Computed values

Within ωB97X-D3(BJ), the gas-phase ligand-exchange reaction Ti(CH<sub>3</sub>)Cl<sub>3</sub> + Al(C<sub>2</sub>H<sub>5</sub>)<sub>3</sub> → Ti(C<sub>2</sub>H<sub>5</sub>)(CH<sub>3</sub>)Cl<sub>2</sub> + Al(C<sub>2</sub>H<sub>5</sub>)<sub>2</sub>Cl is found to have a relative entropy ΔS of the singlet TS in step 1 of 2 at 298 K and 1 bar (separated reactants as zero) of -197.7 J/(mol K) and a zero-point vibrational energy (ZPVE) of the transition state relative to the separated reactants for singlet step 1 of 2 of 6.1 kJ mol⁻¹.

the gas-phase ligand exchange Rh(C2H4)2(acac) + GeH4 → RhH(C2H4)2 + GeH3OC(CH3)(CHC(CH3)(O)) (acac: acetylacetonate) was studied in ωB97X-D3(BJ), where its relative entropy ΔS of the singlet TS in step 2 of 2 at 298 K and 1 bar (separated reactants as zero) equals -146.0 J/(mol K) and its zero-point vibrational energy (ZPVE) of the transition state relative to the separated reactants for singlet step 2 of 2 equals 5.5 kJ mol⁻¹.

Within ωB97X-D3(BJ), the gas-phase ligand exchange Ir(Me-amd)(CO)2 + Zn(C2H5)2 → Ir(C2H5)(CO)2 + Zn(Me-amd)(C2H5) (Me-amd: N,N'-dimethylacetamidinate) is found to have a transition-state entropy at 298 K and 1 bar relative to the separated reactants, singlet path of -199.7 J/(mol K) and a zero-point energy contribution to the TS enthalpy on the singlet path relative to isolated reactants of 1.7 kJ mol⁻¹.

the gas-phase insertion reaction of SiF<sub>2</sub> with CoCl<sub>2</sub> giving Co(SiClF<sub>2</sub>)Cl was studied in ωB97X-D3(BJ), where its transition-state entropy at 298 K and 1 bar (relative to the separated reactants, quartet path, step 2 of 2) equals -153.3 J/(mol K) and its zero-point contribution to the transition-state enthalpy (relative to the separated reactants, quartet path, step 2 of 2) equals 5.6 kJ/mol.

Within ωB97X-D3(BJ), the gas-phase ligand-exchange reaction YCl<sub>3</sub> + SiH<sub>2</sub>Cl<sub>2</sub> → YHCl<sub>2</sub> + SiHCl<sub>3</sub> is found to have a relative entropy ΔS of the singlet TS in step 1 of 2 at 298 K and 1 bar (separated reactants as zero) of -173.5 J/(mol K) and a zero-point vibrational energy (ZPVE) of the transition state relative to the separated reactants for singlet step 1 of 2 of 4.1 kJ mol⁻¹.

the gas-phase ligand exchange Co(Me-amd)2 + Al(CH3)3 → Co(Me-amd)(CH3) + Al(Me-amd)(CH3)2 (Me-amd: N,N'-dimethylacetamidinate) was studied in ωB97X-D3(BJ), where its transition-state entropy at 298 K and 1 bar (relative to the separated reactants, quartet path, step 2 of 2) equals -200.1 J/(mol K) and its zero-point contribution to the transition-state enthalpy (relative to the separated reactants, quartet path, step 2 of 2) equals 8.2 kJ/mol.

the oxidative addition reaction Ru(CO)<sub>3</sub> + GeH<sub>4</sub> → RuH(GeH<sub>3</sub>)(CO)<sub>3</sub> in the gas phase was studied in ωB97X-D3(BJ), where its relative entropy ΔS of the singlet TS in step 2 of 2 at 298 K and 1 bar (separated reactants as zero) equals -154.9 J/(mol K) and its zero-point vibrational energy (ZPVE) of the transition state relative to the separated reactants for singlet step 2 of 2 equals -2.3 kJ mol⁻¹.

the gas-phase reaction Ru(EtCp)(dmpd) + Si(NH2)4 → Ru(dmpd)(NH2) + Si(NH2)3(cyclo[C(CH2CH3)CHCHCHCH]) (second reactant: a molecular model of an amino group; surface modeled: silicon nitride; dmpd: 2,4-dimethylpentadienyl) was studied in ωB97X-D3(BJ) (remark: another of the model's groups binds in the highest saddle, which may lie too low), where its relative entropy ΔS of the singlet TS in step 2 of 2 at 298 K and 1 bar (separated reactants as zero) equals -215.6 J/(mol K) and its zero-point vibrational energy (ZPVE) of the transition state relative to the separated reactants for singlet step 2 of 2 equals 8.2 kJ mol⁻¹.